Computed values

[r²SCAN] diamond cubic elemental silicon in Fd-3m, No. 227, defect pair of O at an interstitial site and a substitutional Te impurity, charge 0, Cs symmetry, local vibrational mode: the highest of 2, an asymmetric Si-O-Si stretch (remark: a nearby empty level may soften the modes too much): isotope shift of the harmonic wavenumber (¹⁸O in place of ¹⁶O at the defect's O) = -51.0 cm-1